Calculated properties

[HSE06 on r2SCAN geometries] amorphous Ga-Zn oxide (Ga:Zn = 5:1), O atom (bonded to 3 Ga; 2.68 Å from the defect) at interstitial H (charge -1; as H on metal; nearest metals Zn at 1.7 Å, Ga at 1.7 Å, Zn at 2.8 Å, Ga at 3.1 Å and Ga at 3.1 Å) (remark: such values missed their lab check; a learned potential made the glass; usually not the lowest form at this charge): oxygen-17 quadrupolar coupling C_Q = 5.03 MHz
[r2SCAN with semicore states] amorphous In-Ga-Zn oxide (In:Ga:Zn = 5:1:6), O atom (bonded to 2 In and 1 Zn at 1.94 to 2.19 Å), defect-free, quenched sample 5 (remark: such values missed their lab check; a learned potential made the glass): oxygen-17 quadrupolar coupling C_Q = 4.20 MHz
[r²SCAN] indium gallium oxide (amorphous, 1 In per 1 Ga), O atom (bonded to 4 In; 2.54 Å from the defect) at an O vacancy (charge 0; the missing O was bonded to 3 In and 1 Ga; nearest metals Ga at 1.6 Å, In at 2.1 Å, In at 2.3 Å, In at 2.6 Å and In at 3.2 Å) (remark: such values missed their lab check; a learned potential made the glass): oxygen-17 quadrupolar coupling C_Q = -1.82 MHz, EFG tensor asymmetry = 0.61
[HSE06 on r2SCAN geometries] amorphous mixed oxide of indium, gallium and zinc in the atomic proportions 1:3:6, O atom (bonded to 2 Ga and 1 Zn; 3.04 Å from the defect) (the higher in coupling of 2 such) at an O vacancy (charge 0; the missing O was bonded to 1 Ga and 3 Zn; nearest metals Zn at 1.5 Å, Ga at 1.6 Å, Zn at 2.0 Å, Zn at 2.7 Å and Zn at 3.5 Å) (remark: such values missed their lab check; a learned potential made the glass): oxygen-17 quadrupolar coupling C_Q = 6.45 MHz
[HSE06 on r2SCAN geometries] amorphous mixed oxide of indium, gallium and zinc in the atomic proportions 10:1:1, O atom (bonded to 4 In; 3.59 Å from the defect) at interstitial H (charge +1; as a hydroxyl; nearest metals In at 2.5 Å, In at 2.6 Å, In at 2.6 Å, In at 2.7 Å and In at 3.2 Å) (remark: such values missed their lab check; a learned potential made the glass): oxygen-17 quadrupolar coupling C_Q = 2.00 MHz
[LAK on r2SCAN geometries] gallium zinc oxide (amorphous, 2 Ga per 1 Zn), O atom (bonded to 2 Ga and 1 Zn at 1.84 to 1.99 Å) (the lower in coupling of 2 such), defect-free, quenched sample 4 (remark: such values missed their lab check; a learned potential made the glass): oxygen-17 quadrupolar coupling C_Q = 3.98 MHz
[HSE06 on r2SCAN geometries] indium zinc oxide (amorphous, 1 In per 5 Zn), O atom (bonded to 4 Zn; 3.10 Å from the defect) at an O vacancy (charge 0; the missing O was bonded to 4 Zn; nearest metals Zn at 1.6 Å, Zn at 1.7 Å, Zn at 1.8 Å, Zn at 2.5 Å and In at 3.0 Å) (remark: such values missed their lab check; a learned potential made the glass; it may ionize in a larger cell): oxygen-17 quadrupolar coupling C_Q = 3.72 MHz
[LAK on r2SCAN geometries] amorphous mixed oxide of indium, gallium and zinc in the atomic proportions 2:3:1, O atom (bonded to 1 In and 2 Ga at 1.87 to 2.29 Å), defect-free, quenched sample 5 (remark: such values missed their lab check; a learned potential made the glass): oxygen-17 quadrupolar coupling C_Q = 5.31 MHz
[r²SCAN] gallium zinc oxide (amorphous, 1 Ga per 2 Zn), O atom (bonded to 2 Ga and 2 Zn; 3.00 Å from the defect) at an O vacancy holding one H (charge +1; as H on metal; the missing O was bonded to 4 Zn; nearest metals Zn at 1.7 Å, Zn at 1.9 Å, Zn at 2.1 Å, Zn at 2.4 Å and Zn at 3.4 Å) (remark: such values missed their lab check; a learned potential made the glass): oxygen-17 quadrupolar coupling C_Q = -3.69 MHz, EFG tensor asymmetry = 0.41
[LAK on r2SCAN geometries] amorphous mixed oxide of indium, gallium and zinc in the atomic proportions 2:1:1, O atom (bonded to 1 In and 1 Ga at 1.81 to 2.08 Å), defect-free, quenched sample 8 (remark: such values missed their lab check; a learned potential made the glass; the sign means little, as η is near 1): oxygen-17 quadrupolar coupling C_Q = -3.87 MHz
[LAK on r2SCAN geometries] non-crystalline Ga₂O₃, O atom (bonded to 3 Ga; 3.92 Å from the defect) at interstitial H (charge -1; as H on metal; nearest metals Ga at 1.6 Å, Ga at 2.0 Å, Ga at 3.1 Å, Ga at 3.6 Å and Ga at 3.6 Å) (remark: such values missed their lab check; a learned potential made the glass; usually not the lowest form at this charge): oxygen-17 quadrupolar coupling C_Q = 3.57 MHz
[HSE06 on r2SCAN geometries] amorphous mixed oxide of indium, gallium and zinc in the atomic proportions 3:1:1, O atom (bonded to 1 In, 2 Ga and 1 Zn; to 1 In, 1 Ga and 1 Zn without the defect; 3.71 Å from the defect) at interstitial H (charge -1; as a hydroxyl; nearest metals Ga at 2.4 Å, In at 2.5 Å, In at 2.6 Å, Ga at 2.9 Å and In at 3.1 Å) (remark: such values missed their lab check; a learned potential made the glass; it may ionize in a larger cell; metals trap two of the electrons, and in HSE06 such forms are almost never as stable as charge +1; includes a lasting rearrangement of the glass): oxygen-17 quadrupolar coupling C_Q = 2.76 MHz
[LAK on r2SCAN geometries] indium zinc oxide (amorphous, 1 In per 2 Zn), O atom (bonded to 4 Zn; 2.91 Å from the defect) at an O vacancy holding two H (charge 0; as two H on metals; the missing O was bonded to 1 In and 3 Zn; nearest metals Zn at 1.8 Å, In at 1.8 Å, Zn at 2.2 Å, Zn at 2.7 Å and In at 3.2 Å) (remark: such values missed their lab check; a learned potential made the glass): oxygen-17 quadrupolar coupling C_Q = 1.49 MHz
[r²SCAN] amorphous mixed oxide of indium, gallium and zinc in the atomic proportions 1:3:2, O atom (bonded to 1 In and 2 Ga; 3.60 Å from the defect) at an O vacancy with one H 2.2 Å away (charge -1; as H on metal; the missing O was bonded to 3 Ga; the metals nearest to the vacant site are Ga at 1.6 Å, Ga at 1.6 Å, Ga at 2.5 Å, Ga at 3.2 Å and Ga at 3.3 Å) (remark: such values missed their lab check; a learned potential made the glass; metals trap two of the electrons, and in HSE06 such forms are almost never as stable as charge +1): oxygen-17 quadrupolar coupling C_Q = 5.06 MHz, EFG tensor asymmetry = 0.43
[r2SCAN with semicore states] amorphous In-Ga-Zn oxide (In:Ga:Zn = 1:2:1), O atom (bonded to 1 In and 2 Ga at 1.88 to 2.15 Å), defect-free, quenched sample 8 (remark: such values missed their lab check; a learned potential made the glass): oxygen-17 quadrupolar coupling C_Q = -4.16 MHz
[LAK on r2SCAN geometries] amorphous mixed oxide of indium, gallium and zinc in the atomic proportions 4:2:3, O atom (bonded to 2 In and 1 Ga; 2.53 Å from the defect) at an O vacancy with one H 2.7 Å away (charge -1; as H on metal; the missing O was bonded to 1 In, 1 Ga and 1 Zn; the metals nearest to the vacant site are Zn at 1.8 Å, In at 1.8 Å, In at 2.8 Å, In at 2.9 Å and Ga at 3.1 Å) (remark: such values missed their lab check; a learned potential made the glass; metals trap two of the electrons, and in HSE06 such forms are almost never as stable as charge +1): oxygen-17 quadrupolar coupling C_Q = 4.46 MHz
[r2SCAN with semicore states] amorphous mixed oxide of indium, gallium and zinc in the atomic proportions 2:1:2, O atom (bonded to 3 In and 1 Zn at 1.99 to 2.31 Å), defect-free, quenched sample 6 (remark: such values missed their lab check; a learned potential made the glass): oxygen-17 quadrupolar coupling C_Q = 1.76 MHz
[r2SCAN with semicore states] non-crystalline In₂O₃, O atom (bonded to 4 In at 2.08 to 2.24 Å), defect-free, quenched sample 7 (remark: such values missed their lab check; a learned potential made the glass): oxygen-17 quadrupolar coupling C_Q = 2.56 MHz
[r²SCAN] amorphous Ga-Zn oxide (Ga:Zn = 1:1), O atom (bonded to 1 Ga and 2 Zn; 2.41 Å from the defect) at an O vacancy with one H 2.4 Å away (charge -1; as H on metal; the missing O was bonded to 1 Ga and 2 Zn; the metals nearest to the vacant site are Ga at 1.4 Å, Zn at 1.6 Å, Zn at 1.7 Å, Ga at 3.3 Å and Ga at 3.4 Å) (remark: such values missed their lab check; a learned potential made the glass; metals trap two of the electrons): oxygen-17 quadrupolar coupling C_Q = 4.36 MHz, EFG tensor asymmetry = 0.89
[r2SCAN with semicore states] amorphous mixed oxide of indium, gallium and zinc in the atomic proportions 3:2:1, O atom (bonded to 3 In and 1 Ga at 1.85 to 2.41 Å), defect-free, quenched sample 4 (remark: such values missed their lab check; a learned potential made the glass): oxygen-17 quadrupolar coupling C_Q = 2.53 MHz
[HSE06 on r2SCAN geometries] amorphous mixed oxide of indium, gallium and zinc in the atomic proportions 5:1:3, O atom (bonded to 2 In and 2 Zn; 3.24 Å from the defect) at an O vacancy holding one H (charge +1; as H on metal; the missing O was bonded to 1 In, 1 Ga and 1 Zn; nearest metals Ga at 1.7 Å, Zn at 1.8 Å, In at 2.3 Å, Zn at 3.4 Å and In at 3.5 Å) (remark: such values missed their lab check; a learned potential made the glass): oxygen-17 quadrupolar coupling C_Q = 4.13 MHz
[LAK on r2SCAN geometries] amorphous In-Ga oxide (In:Ga = 1:2), O atom (bonded to 2 In and 2 Ga at 1.90 to 2.38 Å), defect-free, quenched sample 6 (remark: such values missed their lab check; a learned potential made the glass): oxygen-17 quadrupolar coupling C_Q = -2.19 MHz
[r²SCAN] amorphous In-Zn oxide (In:Zn = 2:1), O atom (bonded to 2 In and 1 Zn; 2.27 Å from the defect) at interstitial H (charge +1; as a hydroxyl; nearest metals In at 2.6 Å, In at 2.6 Å, In at 2.6 Å, In at 2.7 Å and Zn at 2.8 Å) (remark: such values missed their lab check; a learned potential made the glass; includes a lasting rearrangement of the glass): oxygen-17 quadrupolar coupling C_Q = -4.02 MHz, EFG tensor asymmetry = 0.69
[LAK on r2SCAN geometries] amorphous mixed oxide of indium, gallium and zinc in the atomic proportions 2:1:3, O atom (bonded to 2 In and 2 Zn at 1.99 to 2.28 Å), defect-free, quenched sample 4 (remark: such values missed their lab check; a learned potential made the glass): oxygen-17 quadrupolar coupling C_Q = 2.79 MHz